Computed values

When U (space group Cmcm) is calculated with BEEF-vdW, the B0 is 131 GPa. Experimentally, it has a bulk modulus of 121 GPa (polycrystal, 298 K, as cast).
We ran DFT (LDA) on Sc4Ru3Pd (space group I4/mmm) (remark: doubtful: it includes the strain energy of another functional's geometry) and found that its formation energy from the elements is -0.66 eV atom⁻¹.
When F6In2MnZn (space group Fm-3m) ([110] axis strained by -3%, remaining dimensions unchanged) is calculated with N12, the magnetic moment is 0.50 μ_B/atom.
We ran rev-vdW-DF2 on MoS2 (space group P-6m2) and found that its median photon energy of the optical transitions is 3.927 eV.